At the PBE0 level, a Ge–Si defect pair (GeGa–SiGa) in monoclinic Ga₂O₃ shows a pairing energy (positive if bound) for Ge(Ga)⁺¹ + Si(Ga)⁺¹ → (Ge(Ga)-Si(Ga))⁺² of -0.36 eV. At the DFT-r2SCAN level, a Sc–Sr defect pair (ScHf–SrHf) in m-HfO₂ (remark: the host may rearrange around Sc_Hf–Sr_Hf(0); the host may rearrange around Sr_Hf(+1)) shows a pairing energy (positive if bound) for Sc(Hf)⁻¹ + Sr(Hf)⁺¹ → (Sc(Hf)-Sr(Hf))⁰ of 0.91 eV. At the DFT-r2SCAN level, a C–C defect pair (CO–CO) in α-Al₂O₃ (R3̄c, rhombohedral) (remark: C_O–C_O(+8) may not be converged; the host may rearrange around C_O–C_O(+8); C_O(+4) may not be converged; a level of C_O–C_O may be missing) shows a pairing energy (positive if bound) for C(O)⁺⁴ + C(O)⁺⁴ → (C(O)-C(O))⁺⁸ of -2.58 eV. According to DFT-HSE06, a Ge–In defect pair (GeGa–InGa) in GaN has a pairing energy (positive if bound) for Ge(Ga)⁺¹ + In(Ga)⁰ → (Ge(Ga)-In(Ga))⁺¹ of 0.04 eV. According to DFT-HSE06, a La–Mg defect pair (LaZr–MgHf) in ordered Hf₀.₅Zr₀.₅O₂ (Pc, monoclinic) (chemically ordered alloy) has a pairing energy (positive if bound) for La(Zr)⁻¹ + Mg(Hf)⁻² → (La(Zr)-Mg(Hf))⁻³ of -0.19 eV. At the DFT-HSE06 level, an Al–vacancy defect pair (AlGe–VO) in alpha-quartz GeO₂ (P3₁21, trigonal) shows a pairing energy (positive if bound) for Al(Ge)⁻¹ + V(O)⁺² → (Al(Ge)-V(O))⁺¹ of 1.65 eV, a pairing energy (positive if bound) for Al(Ge)⁻¹ + V(O)⁺¹ → (Al(Ge)-V(O))⁰ of 1.40 eV and a pairing energy (positive if bound) for Al(Ge)⁻¹ + V(O)⁰ → (Al(Ge)-V(O))⁻¹ of -0.37 eV. At the DFT-HSE06 level, a C–F defect pair (Cᵢ–Fᵢ) in 4H-SiC (remark: the host may rearrange around C_i–F_i(+1)) shows a pairing energy (positive if bound) for EF at midgap of 1.72 eV. According to PBE0, C on O's site next to Sr on Zr's site in monoclinic ZrO2 (P21/c) (remark: C_O–Sr_Zr(+4) is lower with its parts further apart; the host may rearrange around C_O–Sr_Zr(+4); C_O–Sr_Zr(+4) may not be converged; C_O(+6) may not be converged) has a pairing energy (positive if bound) for C(O)⁺⁶ + Sr(Zr)⁻² → (C(O)-Sr(Zr))⁺⁴ of 2.79 eV. At the DFT-HSE06 level, a S–K defect pair (S(O)–Kᵢ) in alpha-quartz SiO₂ (P3₂21, trigonal) (remark: S_O–K_i(+2) is lower with its parts further apart) shows a pairing energy (positive if bound) for S(O)⁺¹ + Kᵢ⁺¹ → (S(O)-Kᵢ)⁺² of -0.99 eV.